Within DFT-r2SCAN, orthorhombic W2OsB2 in Pnnm is found to have a ΔH_f of -0.27 eV/atom.

orthorhombic CeIrSi2 in Cmcm was studied in DFT-r2SCAN, where its ΔH_f equals -1.00 eV/atom.

orthorhombic niobium dioxyfluoride in P212121 was studied in DFT-r2SCAN, where its ΔH_f equals -3.05 eV/atom.

trigonal RbK2H3 in P-3m1 was studied in DFT-r2SCAN, where its ΔH_f equals -0.28 eV/atom.

monoclinic Sc6Pt2S in P21/c was studied in DFT-r2SCAN, where its ΔH_f equals -1.09 eV/atom.

rhombohedral Sc4Pt2CuZn in R-3m was studied in DFT-r2SCAN, where its ΔH_f equals -0.86 eV/atom.

Within DFT-r2SCAN, orthorhombic Sc2PtGa3 in Pmm2 is found to have a ΔH_f of -0.86 eV/atom.

rhombohedral YCo3 in R-3m was studied in DFT-r2SCAN, where its ΔH_f equals -0.09 eV/atom.

In experiments on NbN (phase not stated), the formation enthalpy is -59 kcal/mol, or -1.28 eV/atom (298 K). Within DFT-r2SCAN, hexagonal niobium nitride in P-62m is found to have a ΔH_f of -1.34 eV/atom.

Within DFT-r2SCAN, cubic SrAlF6 in Fm-3m is found to have a ΔH_f of -3.39 eV/atom.

monoclinic V3Ni6Al in P21/m was studied in DFT-r2SCAN, where its ΔH_f equals -0.27 eV/atom.

Within DFT-r2SCAN, monoclinic NdCrOS2 in C2/m is found to have a ΔH_f of -2.23 eV/atom.

triclinic C9H9Cl3 in P-1 was studied in r²SCAN+rVV10, where its ΔH_f equals -0.15 eV/atom.

orthorhombic In3AlF6 in Fmmm was studied in DFT-r2SCAN, where its ΔH_f equals -2.56 eV/atom.

triclinic C18H36F6N4NiO6S4 in P-1 was studied in r²SCAN+rVV10, where its ΔH_f equals -0.47 eV/atom.

orthorhombic Dy4GaSbS9 in Aea2 was studied in DFT-r2SCAN, where its ΔH_f equals -1.81 eV/atom.

Within DFT-r2SCAN, tetragonal ZrPd9In2 in P4/mmm is found to have a ΔH_f of -0.63 eV/atom.

Within DFT-r2SCAN, hexagonal MgPtGa in P-62m is found to have a ΔH_f of -0.76 eV/atom.

Within r²SCAN+rVV10, monoclinic C6H16I2N2Pd in C2/c is found to have a ΔH_f of -0.18 eV/atom.

Within r²SCAN+rVV10, monoclinic Fr3TcO3 in P21/m is found to have a ΔH_f of -1.49 eV/atom.

cubic MgCu2Zn in Fm-3m was studied in DFT-r2SCAN, where its ΔH_f equals -0.09 eV/atom.

Within DFT-r2SCAN, rhombohedral Ba2RuOsO6 in R-3m is found to have a ΔH_f of -2.02 eV/atom.

Within r²SCAN+rVV10, Y6Bi2SbTe3 in C2/m is found to have a ΔH_f of -1.42 eV/atom.

tetragonal Zr3Ni12Al in P4/mmm was studied in DFT-r2SCAN, where its ΔH_f equals -0.42 eV/atom.

Within DFT-r2SCAN, cubic MgTiNiZn in F-43m is found to have a ΔH_f of -0.21 eV/atom.

Within r²SCAN+rVV10, monoclinic K3YPu2Se6 in C2/m is found to have a ΔH_f of -1.91 eV/atom.

Within DFT-r2SCAN, orthorhombic Ir4Ag2B3 in Amm2 is found to have a ΔH_f of -0.18 eV/atom.

orthorhombic OsNF3 in Cmcm was studied in r²SCAN+rVV10, where its ΔH_f equals -1.39 eV/atom.

Within DFT-r2SCAN, rhombohedral SrAg3S3 in R-3 is found to have a ΔH_f of -0.69 eV/atom.

Within DFT-r2SCAN, rhombohedral Y2Ru3Rh in R-3m is found to have a ΔH_f of -0.42 eV/atom.

tetragonal Y2TiSi2 in P4/mbm was studied in DFT-r2SCAN, where its ΔH_f equals -0.76 eV/atom.

Within DFT-r2SCAN, orthorhombic Ti2NbIn in Cmcm is found to have a ΔH_f of -0.20 eV/atom.